Crystal  System  Functional  Remark  ¹⁷O quadrupolar coupling constant C_Q [MHz]  ηQ
melt-quenched amorphous InGaZnO4 (quench rate 270 K/ps)  O atom (bonded to 1 In and 2 Ga; 3.41 Å from the defect) at interstitial H (charge +1; as a hydroxyl; nearest metals Ga at 2.4 Å, Zn at 2.6 Å, Ga at 2.6 Å, In at 2.7 Å and In at 2.7 Å)  r2SCAN  such values missed their lab check; a learned potential made the glass  5.90  0.57